Simulation summary

Within revTPSS, substitutional Ta on the W site in WGeSi (I4mm, No. 107) (20% Ta substitution) is found to have a density of states within about 0.4 eV of the Fermi level of 0.243 states/eV per atom.